Computed values

We ran PBEsol on the (010) surface of Fe3Co2 [Fmmm] (6.0 Å film) and found that its mean distance to the nearest neighbour is 2.390 Å, its distance between the film's outermost nuclei is 4.014 Å and its shortest distance between two atoms is 2.354 Å.
When the trigonal TiMo₃C₂N₂ (112̄0) surface [P3̄m1] (7.1 Å thick film) is calculated with LDA, the mean distance to the nearest neighbour is 2.054 Å, the distance between the film's outermost nuclei is 5.480 Å and the shortest distance between two atoms is 1.984 Å.
When the orthorhombic TiW (010) surface [Cmmm] (9.1 Å thick film) is calculated with PBE, the mean distance to the nearest neighbour is 2.688 Å, the distance between the film's outermost nuclei is 6.858 Å and the shortest distance between two atoms is 2.631 Å.
When the hexagonal HfWN₂ (112̄0) surface [P6̄m2] (4.4 Å thick film) is calculated with PBEsol, the mean distance to the nearest neighbour is 2.084 Å, the distance between the film's outermost nuclei is 2.957 Å and the shortest distance between two atoms is 2.010 Å.
We ran PBEsol on the MnP-type CrP (001) surface [Pnma] (8.8 Å thick film) (remark: doubtful) and found that its mean distance to the nearest neighbour is 2.277 Å, its distance between the film's outermost nuclei is 7.965 Å and its shortest distance between two atoms is 2.251 Å.
When the NaCl-type TlI (001) surface (3.6 Å thick film) is calculated with PBE, the mean distance to the nearest neighbour is 3.561 Å, the distance between the film's outermost nuclei is 0.000 Å and the shortest distance between two atoms is 3.561 Å.
When the (100) surface of CaAg [Cmcm] (4.0 Å film) is calculated with PBEsol, the mean distance to the nearest neighbour is 2.892 Å, the distance between the film's outermost nuclei is 2.238 Å and the shortest distance between two atoms is 2.761 Å.
We ran PBEsol on the (001) surface of W2MoSi6 [C222] (19.8 Å film) and found that its mean distance to the nearest neighbour is 2.514 Å, its distance between the film's outermost nuclei is 17.70 Å and its shortest distance between two atoms is 2.428 Å.
When the cubic Sc₃Al (111) surface [Pm3̄m] (5.1 Å thick film) is calculated with PBEsol, the mean distance to the nearest neighbour is 2.932 Å, the distance between the film's outermost nuclei is 2.575 Å and the shortest distance between two atoms is 2.932 Å.
We ran PBEsol on the L11 CoPt (112̄0) surface (6.7 Å thick film) and found that its mean distance to the nearest neighbour is 2.499 Å, its distance between the film's outermost nuclei is 5.250 Å and its shortest distance between two atoms is 2.389 Å.
When the orthorhombic HfTiGe₂Si₂ (110) surface [F222] (8.7 Å thick film) is calculated with PBE, the mean distance to the nearest neighbour is 2.590 Å, the distance between the film's outermost nuclei is 7.729 Å and the shortest distance between two atoms is 2.522 Å.
When the orthorhombic WRuO₄ (100) surface [Cmmm] (10.1 Å thick film) is calculated with PBEsol, the mean distance to the nearest neighbour is 1.915 Å, the distance between the film's outermost nuclei is 9.731 Å and the shortest distance between two atoms is 1.788 Å.
We ran PBE on the FeB-type TiSi (010) surface (7.3 Å thick film) and found that its mean distance to the nearest neighbour is 2.456 Å, its distance between the film's outermost nuclei is 5.681 Å and its shortest distance between two atoms is 2.368 Å.
When the orthorhombic CoWP (001) surface [Pnma] (13.5 Å thick film) is calculated with PBE, the mean distance to the nearest neighbour is 2.263 Å, the distance between the film's outermost nuclei is 12.26 Å and the shortest distance between two atoms is 2.167 Å.
When the (0001) surface of Mo3InTe3 [P63/m] (9.2 Å film) is calculated with PBE, the mean distance to the nearest neighbour is 2.780 Å, the distance between the film's outermost nuclei is 7.130 Å and the shortest distance between two atoms is 2.432 Å.
We ran r2SCAN on the tetragonal BaMgSi (100) surface [P4/nmm] (4.6 Å thick film) and found that its mean distance to the nearest neighbour is 2.842 Å, its distance between the film's outermost nuclei is 3.491 Å and its shortest distance between two atoms is 2.665 Å.
We ran PBEsol on the bcc K (001) surface (7.8 Å thick film) (remark: doubtful) and found that its mean distance to the nearest neighbour is 4.530 Å and its shortest distance between two atoms is 4.530 Å.
When a slab cut parallel to the (101) plane of Th₂Al (ca. 9 Å thick, outermost aluminum exchanged for indium) is calculated with PBEsol, the mean distance to the nearest neighbour is 3.064 Å, the height between the outermost atoms is 7.351 Å and the distance from a replaced site to the nearest atom of the rest of the film is 3.105 Å.
When the Au (111) surface (11.7 Å thick film) is calculated with LDA, the mean distance to the nearest neighbour is 2.860 Å, the distance between the film's outermost nuclei is 9.360 Å and the shortest distance between two atoms is 2.856 Å.
When a slab cut parallel to the (111) plane of W (ca. 7 Å thick, outermost tungsten exchanged for niobium) is calculated with PBE, the mean distance to the nearest neighbour is 2.661 Å, the height between the outermost atoms is 6.236 Å and the distance from a replaced site to the nearest atom of the rest of the film is 2.678 Å.
When the (11-20) surface of Mg3ZnO4 [P3m1] (4.8 Å film) is calculated with LDA, the mean distance to the nearest neighbour is 1.888 Å, the distance between the film's outermost nuclei is 3.213 Å and the shortest distance between two atoms is 1.844 Å.
When the tetragonal TiCoCuAl (110) surface [P4mm] (5.9 Å thick film) is calculated with PBEsol, the mean distance to the nearest neighbour is 2.428 Å, the distance between the film's outermost nuclei is 4.298 Å and the shortest distance between two atoms is 2.346 Å.
We ran LDA on the tetragonal PtNi₂ (100) surface [I4/mmm] (5.3 Å thick film) and found that its mean distance to the nearest neighbour is 2.383 Å, its distance between the film's outermost nuclei is 3.673 Å and its shortest distance between two atoms is 2.304 Å.
We ran PBE+D3(BJ) on a two-dimensional crystal of hexagonal NbSSe [P6₃mc] (1-layer) and found that its mean distance to the nearest neighbour is 2.513 Å, its height between the outermost atoms is 3.243 Å and its lattice constant a is 3.377 Å.